- LaRu₂Sb₂, film, in (101) orientation,, thickness: approx. 8 Å, indexing: ordered cell, substitution: Bi for outermost Sb: HSE06 density of states within about 0.2 eV of the Fermi level 0.460 states/eV per atom
- trigonal AlGeTe₃ (P3̄1m), 2D form, thickness 1 layer: r2SCAN hole mass (harmonic mean over directions) 0.230 m_e